Simulation summary

crystal, symmetry, system, functional, remark, result
Al(C2H5)I2 adsorbed on Al-terminated D023-ZrAl3(110), -, -, r²SCAN+rVV10//rev-vdW-DF2, "the same calculation in rev-vdW-DF2 missed its lab check on binding energies; some starts fell apart, so it may be short-lived", "ΔG_ads (harmonic approximation, 200 °C, 10 Pa) -0.87 eV; ΔG_ads (harmonic approximation, 300 °C, 10 Pa) -0.59 eV; ΔG_ads (harmonic approximation, 400 °C, 10 Pa) -0.31 eV"
cubic InP, "F-43m, No. 216", "complex formed by P-site Se and a H interstitial, charge 0, atom: In with 1 H at 1.90 Å, 3 P at 2.54 Å and 1 Se at 3.13 Å, 1.9 Å from the defect", r2SCAN, -, ground-state q_Bader(In) 0.87 e; In Bader charge variation ΔQ with respect to the perfect lattice 0.05 e
the reaction CH3OH* → CH2OH* + H* on Mo(321) precovered with 9.0 CO per nm², -, 1.11 nm² cell, rev-vdW-DF2, this method missed its lab check on clean surfaces' barriers; the layer has a lower arrangement that the search missed; the search may have missed a lower arrangement of the layer, "forward barrier E_a,fwd, referenced to the adsorbed reactant 1.19 eV; transition-state energy relative to that on the clean surface, both referenced to the gas phase 0.37 eV"
α-Al2O3, "R-3c, No. 167", "complex formed by Al-site Ge and the O self-interstitial, charge 0, spin 1/2, about C1 symmetry, nucleus: Al with 7 O at 1.85 to 2.15 Å, 1.87 Å from the atom with the most spin", DD-PBE0 on HSE06 geometries, this charge is never the stable one, quadrupole coupling constant C_Q(²⁷Al) 2.38 MHz; ∫(ρ↑ − ρ↓) dV over the atom's Voronoi cell -0.009 electrons
"freestanding ZrO2 membrane with (-111) faces and 6 cation layers, derived from the monoclinic P21/c polymorph", -, "with 2 H2O taken up on each face, doped with 1 Ge for Zr per 44 Å² cell, dopants in the middle layers", LDA on r²SCAN+rVV10 geometries, not checked against measurements; sensitive to the arrangement of H, vacuum-level step change abs(ΔE_vac(doped) − ΔE_vac(undoped)) 0.00 eV
amorphous Ga2O3, -, "O atom (bonded to 3 Ga; 3.82 Å from the defect) at an O vacancy (charge 0; the missing O was bonded to 4 Ga; nearest metals Ga at 1.2 Å, Ga at 1.7 Å, Ga at 2.2 Å, Ga at 2.5 Å and Ga at 3.5 Å)", r2SCAN, not checked against measurements; a learned potential made the glass; with the core hole its sign may differ, "initial-state O 1s core-level binding energy shift relative to the O average in the defect-free film -0.29 eV; O 1s BE shift (initial state only, same atom, defective minus pristine) -0.17 eV"
clean Re(0001), -, "ordered monolayer of the thiol C18H38S (R-SH → RS* + ½ H2, R = octadecyl), 3.81 × 10¹⁴ molecules/cm², 1 per cell", r²SCAN+rVV10 on rev-vdW-DF2 geometries, this kind of calculation missed its lab check; such changes were mostly too negative, Φ_coated − Φ_uncoated -1.96 eV
a-InZnO (In:Zn = 2:1), -, "Zn atom (bonded to 3 O and 1 H; to 4 O without the defect; 1.75 Å from the defect) at two interstitial H from a split H2 (charge 0; as one H on metal and a hydroxyl; the metals nearest to either H are Zn at 1.6 Å, Zn at 1.7 Å, In at 2.6 Å, Zn at 2.6 Å and In at 2.6 Å)", r2SCAN, "such values missed their lab check; a learned potential made the glass; the sign means little, as η is near 1", ⁶⁷Zn quadrupole coupling constant (C_Q) -15.3 MHz; quadrupole asymmetry parameter η 0.92
Ge/1T-ZrS2 monolayer (single adatom), -, -, transition-state theory on PBEsol with r²SCAN+rVV10's prefactor, the same calculation in r2SCAN+rVV10 missed its lab check on barriers, single-path hopping rate in the most favourable direction at 25 °C 1100 s⁻¹; single-path hopping rate in the most favourable direction at 100 °C 89000 s⁻¹; single-path hopping rate in the most favourable direction at 250 °C 1.3e+07 s⁻¹; single-path hopping rate in the most favourable direction at 400 °C 2.1e+08 s⁻¹
amorphous InGaZnO_x (In/Ga/Zn molar ratio 3/2/1), -, "O atom (bonded to 4 In at 2.12 to 2.50 Å), pristine structure from quench run 6", r2SCAN, such values missed their lab check; a learned potential made the glass, ¹⁷O QCC (C_Q) 3.90 MHz; quadrupole asymmetry parameter η 0.15
indium on the hafnium site near the interface of a-HfO2 on a-InGaZn4O7, -, "6.0 Å from interface 2 in a-HfO2, coordinated by 6 O", HISS, one site in one model; shallow levels aren't counted, equilibrium charge state for E_F = E_VBM of a-InGaZn4O7 1 e; defect charge state with the Fermi level at the conduction band edge of amorphous InGaZn4O7 -1 e
NH3-induced splitting of the Si–N bond in a water-solvated silicon nitride cluster (Si(NHSiH3)3-NH2), -, "associative pathway, 3 additional explicit waters, etchant concentration 1 mol/L", ωB97M-V/SMD//B3LYP-D4, this method missed its lab check, "E_el(INT3, adduct) − E_el(separated reactants) -26.9 kJ/mol; electronic energy of the fourth transition structure (breaking of the Si–N bond) measured from the reactants at infinite separation -10.7 kJ/mol; E_el(product complex) − E_el(separated reactants) -70.0 kJ/mol"